First-principles data

- hydroxylated α-cristobalite SiO2(101) (single silanols, 4.9 OH/nm²), reaction O-B(OEt)2* + H2O → O-B(OH)(OEt)* + EtOH (co-reactant's ligand exchange; following O-H* + B(OEt)3 → O-B(OEt)2* + EtOH; the grafted B is bonded to one O of the surface), periodic cell with a 1.63 nm² cross section: HSE06-D3(BJ)//r²SCAN+rVV10 calculated HOMO–LUMO gap of the thin slab before reaction (including surface states) 7.01 eV, slab HOMO energy vs. vacuum before reaction -8.10 eV, vacuum-referenced LUMO level of the slab prior to the reaction -1.09 eV, calculated E_LUMO − E_HOMO of the thin slab in the TS configuration (surface states counted) 6.45 eV, calculated band gap of the thin slab after the reaction step (surface states included, any gas-phase product removed) 7.28 eV, vacuum-aligned highest occupied eigenvalue of the slab in the final state without any gas-phase product -8.44 eV
- β-phase Si3N4(0001) at coverages of 6.0 NH2 nm⁻² and 6.0 NH nm⁻², reaction N-H* + N-Ti(NMe2)3* → (N)2Ti(NMe2)2* + HNMe2 (later ligand exchange; following N-H* + Ti(NMe2)4 → N-Ti(NMe2)3* + HNMe2; the grafted Ti is bonded to one NH of the surface), periodic cell with a 1.50 nm² cross section: HSE06-D3(BJ)//r²SCAN+rVV10 (remark: may be largely strain) calculated band gap of the thin slab after the reaction step (surface states included, any gas-phase product removed) 3.95 eV, vacuum-aligned highest occupied eigenvalue of the slab in the final state without any gas-phase product -5.00 eV, E_LUMO of the reacted slab vs. vacuum (any gas-phase product removed) -1.05 eV
- InGaZnO4 (amorphous, clean surface), etch step *GaF + HF(g) → *GaF-F + H (on 1 O), where F is shared with In (HF splitting its H-F bond; once the site has reacted with 1 HF), at a site with one Ga that starts bonded to O at 1.87, O at 1.89, O at 1.90, O at 1.94 and F at 2.20 Å, 1.16 nm² cell: HSE06-D3(BJ)//r²SCAN+rVV10 (remark: one patch of a glass that a learned potential made; the reference surface relaxed to a lower form) calculated HOMO–LUMO gap of the thin slab before the step, including surface states 3.10 eV, slab HOMO energy vs. vacuum before the reaction step -7.26 eV, E_LUMO − E_vac of the slab before reaction -4.16 eV
- H-Si(110) surface with each top Si atom singly terminated, etch step (*Si)(*SiH)2Si• + CH3Cl(g) → (*Si)(*SiH)2SiCl + CH3(g) (the dangling bond taking Cl from CH3Cl), periodic slab with a lateral area of 1.25 nm²: HSE06-D3(BJ)//r²SCAN+rVV10 (remark: its k-points omit Γ, so the gap may be too wide) calculated HOMO–LUMO gap of the thin slab before the step, including surface states 1.57 eV, slab HOMO energy vs. vacuum before the reaction step -5.28 eV, E_LUMO − E_vac of the slab before reaction -3.71 eV, calculated thin-slab energy gap at the reaction saddle point, taking surface states into account 1.42 eV, calculated band gap E_g of the thin slab after reaction (surface states included, any gas-phase product removed) 2.52 eV, vacuum-aligned highest occupied level of the product slab, free of gaseous products -5.72 eV